compound & functional & Mg-Si internuclear separation (center-ligand) [Å] & Mg-Cl internuclear separation (center-ligand) [Å] & IAO partial charge of the central Mg atom [e] & net Bader charge on the Mg center [e] \\
\hline
gaseous Mg(SiMe3)Cl & PBE0-D3(BJ) & 2.585 & 2.201 & 1.26 & 1.46 \\